Within r²SCAN, GaPt$_9$Zn$_2$ in No. 123 is found to have a ρλ product along the least favorable axis of 10.8 ×10⁻¹⁶ Ω m².

Within r²SCAN, AuCa$_4$Ga in No. 15 is found to have a ρλ product along the least favorable axis of 32.9 ×10⁻¹⁶ Ω m².

AlAu$_4$Mg$_3$ in No. 123 was studied in r²SCAN, where its ρλ product along the least favorable axis equals 10.6 ×10⁻¹⁶ Ω m².

GeIr$_3$Mg$_2$ in No. 166 was studied in r²SCAN, where its ρλ product along the least favorable axis equals 17.1 ×10⁻¹⁶ Ω m².

RhV$_2$ in No. 12 was studied in r²SCAN, where its ρλ product along the least favorable axis equals 28.5 ×10⁻¹⁶ Ω m².

B$_2$Co$_2$LaN in No. 139 was studied in r²SCAN, where its ρλ product along the least favorable axis equals 30.0 ×10⁻¹⁶ Ω m².

Within r²SCAN, Sc2InO in Cmcm is found to have a ρλ product along the least favorable axis of 49.9 ×10⁻¹⁶ Ω m².

Within r²SCAN, Sc9Zr4Al11 in Cmmm is found to have a ρλ product along the least favorable axis of 44.4 ×10⁻¹⁶ Ω m² and a spin polarization of the current of 6 %.

Within r²SCAN, Al$_2$GaLa in No. 38 is found to have a ρλ product along the least favorable axis of 40.9 ×10⁻¹⁶ Ω m².

Al$_2$FeRh$_4$Sc in No. 123 was studied in r²SCAN, where its ρλ product along the least favorable axis equals 74.7 ×10⁻¹⁶ Ω m².

La$_4$Zn in No. 139 was studied in r²SCAN, where its ρλ product along the least favorable axis equals 39.9 ×10⁻¹⁶ Ω m² and its spin polarization of the current equals -4 %.

Within r²SCAN, CeNi$_2$P$_2$ in No. 139 is found to have a ρλ product along the least favorable axis of 22.1 ×10⁻¹⁶ Ω m².

Within r²SCAN, intermetallic Sr$_4$RhPd in C2/c is found to have a ρλ product along the least favorable axis of 63.5 ×10⁻¹⁶ Ω m².

Within r²SCAN, PS$_3$Sc$_4$ in No. 65 is found to have a ρλ product along the least favorable axis of 15.5 ×10⁻¹⁶ Ω m².

Au$_2$CoLa$_6$ in No. 14 was studied in r²SCAN, where its ρλ product along the least favorable axis equals 40.4 ×10⁻¹⁶ Ω m².

Ga$_6$LaMn in No. 123 was studied in r²SCAN, where its ρλ product along the least favorable axis equals 20.7 ×10⁻¹⁶ Ω m² and its spin polarization of the current equals 6 %.